DFT results

ordered PbS₀.₃₇₅Se₀.₆₂₅ (Pmmm, No. 47) by r2SCAN meta-GGA -> formation energy from the elements -0.67 eV per atom
Sn₂Al₂Ni₇ (P6̄m2, No. 187) by GGA-PBE -> formation energy from the elements -0.27 eV per atom
W6Mn11B5 (C2/m) by GGA-PBE -> formation energy from the elements -0.19 eV per atom
Ga₂InBAs₄ (P3m1, No. 156) by PET-OMat-S (machine-learned potential) -> formation energy from the elements -0.01 eV per atom
VAlS₄ (P6̄m2, No. 187) by PET-OMat-S (machine-learned potential) (remark: doubtful: it includes the strain energy of another functional's geometry) -> formation energy from the elements -0.59 eV per atom
Mo2TiS6 (C2/m) by PET-OMat-S (machine-learned potential) (remark: doubtful: it includes the strain energy of another functional's geometry) -> formation energy from the elements -0.87 eV per atom
AlV₄Te₈ (F4̄3m, No. 216) by WC (remark: doubtful: it includes the strain energy of another functional's geometry) -> formation energy from the elements -0.34 eV per atom
HfZr2RuN2 (Amm2) by GGA-PBEsol -> formation energy from the elements -1.04 eV per atom
YIn3O6 (R3) by GGA-PBEsol -> formation energy from the elements -2.14 eV per atom
TiCrCuS₄ (Ima2, No. 46) by MACE-MPA-0 (machine-learned potential) -> formation energy from the elements -0.91 eV per atom
ordered Sn₀.₅Si₀.₅S₂ (P4̄m2, No. 115) by SevenNet-l3i5+D3(BJ) (machine-learned potential) -> formation energy from the elements -0.50 eV per atom
Ag₄Mn₅Li₃O₁₂ (C2/m, No. 12) by PBE+U -> formation energy from the elements -1.59 eV per atom